Ge in Fd-3m, uniaxial strain εzz, z ⊥ (100), εxx = εyy = εxy = 0; r2SCAN; length of the most stretched Ge–Ge bond at 0% tensile strain 2.460 Å; length of the most stretched Ge–Ge bond at 1.2% tensile strain 2.470 Å; length of the most stretched Ge–Ge bond at 3% tensile strain 2.485 Å; length of the most stretched Ge–Ge bond at 6% tensile strain 2.510 Å; length of the most stretched Ge–Ge bond at 9% tensile strain 2.536 Å; length of the most stretched Ge–Ge bond at 12% tensile strain 2.562 Å